Computed values

r²SCAN predicts that bcc Fe (space group Im-3m) has an average vacancy-set energy of 2.02 eV.
r2SCAN+U predicts that Mg1 Ni4 O8 (space group R3m) has a largest local moment of 1.67 Bohr magnetons, a saturation magnetisation μ_0M_s of 0.00 T and an E(lowest non-FM order) − E(FM) of -6 meV per magnetic atom.
r2SCAN+rVV10 gives Hg2 S1 Se2 Zn1 (space group Cmc2_1) a bulk modulus K of 61 GPa.
r²SCAN gives ScZr3N2 (space group P63/mmc) a mean atomic volume of 16 Å3/atom.
a search for surface states (r2SCAN) gives calcite-type InBO3 (space group R-3c) a semilocal-DFT surface bandgap of 2.86 eV.
r²SCAN predicts that Eu1 Pd2 Si2 (space group I4/mmm) has an elongation of the Wulff shape of 1, a flatness of the equilibrium crystal habit of 1.13, a surface area fraction of the dominant form on the equilibrium crystal shape of 44 %, an area-averaged γ of the equilibrium crystal shape (ECS) of 1.19 J m-2, a ΔEf (5 nm particle) of -0.683 eV atom⁻¹ and a sphericity (Wulff construction) of 0.94.
G0W0 with spin-orbit coupling predicts that Ba1 Cd1 O2 (space group P3_121) has a calculated band-gap energy of 3.3 eV.
band alignment (HSE06, as a correction to r2SCAN+rVV10) gives Ho4 O4 S3(100) surface (space group Amm2) (against: Si) (remark: a learned potential puts a cut that couldn't be used 0.09 J/m² lower; 4f levels left out) an electron barrier height Φe from silicon calculated with the HSE06 hybrid functional of 1.71 eV, a HSE06 valence band offset Ev(Si) − Ev(material) of 0.17 eV and a minimum band offset relative to silicon (HSE06) of 0.17 eV.
r²SCAN gives Hg7Cd5 (space group C2/m) an enthalpy of formation of 0.0 eV atom⁻¹.
r²SCAN gives Sc3AsS (space group Pnma) a crystal density of 4.19 g cm⁻³, an energy above the convex hull of competing phases of 31 meV/atom, a cohesive energy of the solid of 5.06 eV atom⁻¹ and a DOS at the Fermi level of 0.62 per eV per atom.
r²SCAN gives B11 Ta8 (space group Imm2) a bulk modulus K of 303 GPa.
r²SCAN predicts that B2 Ca1 O1 Ru2 (space group I4/mmm) has a magnetic moment per atom of 0.0 Bohr magnetons per atom.
r2SCAN+rVV10 predicts that Bi1 Lu1 Te3 (space group R3m) has an enthalpy of formation of -0.9 eV atom⁻¹.
r2SCAN+U gives F6 Ga1 Mo1 (space group R-3) a crystal density of 4.56 g cm⁻³ and an energy above the convex hull of competing phases of -5 meV/atom.
r²SCAN predicts that La3 O3 Se1 (space group C2/m) (remark: the magnetic order is undecided) has a largest local moment of 0.09 Bohr magnetons and a saturation magnetisation μ_0M_s of 0.08 T.
r²SCAN gives the (105) surface of LaFe2Si2 (space group I4/mmm) a work function of 3.3 eV.
r²SCAN predicts that Cu4 Si2 Y1(041) surface (space group Cmmm) (remark: on (041), next to Cu and Si) has a r²SCAN co-adsorption energy of adjacent H2 fragments of -0.35 eV.
the study of a defect in HSE06 (with r2SCAN's lattice and size correction) predicts that a Cl-on-N substitution (Cl_N) in Ca4 N4 Zr1 (space group P-1) has a HSE06 donor charge transition level below the conduction band minimum of 0.38 eV and a HSE06 energy separation between the deepest defect level and the nearest band edge of 0.43 eV.
r²SCAN predicts that Gd3In (space group Pm-3m) has a mean atomic volume of 29 Å3/atom.
the study of a defect (r2SCAN, against HSE06's band edges) predicts that a Ni-on-Ge substitution (Ni_Ge) in ordered Ge0.1875Si0.8125 (space group P1) has a mid-gap defect formation energy in the most favourable chemical-potential limit of 2.68 eV.
HSE predicts that C3 Ca2 Mg1 O9 (space group P31c) has a calculated minimum direct band gap of 7.16 eV.
r²SCAN gives ordered Ga0.5Al1.5O3 (space group P-1) a high-frequency dielectric constant ε∞ (r2SCAN) of 3.15.
r²SCAN gives Hg3BeTe4 (space group P-43m) a minimum site-exchange energy of two unlike atoms of 0.04 eV.
r²SCAN gives B6 Cr2 Pa1 (space group Immm) a crystal density of 8.15 g cm⁻³, an energy above the convex hull of competing phases of -60 meV/atom, a cohesive energy of the solid of 6.22 eV atom⁻¹ and a DOS at the Fermi level of 0.44 per eV per atom.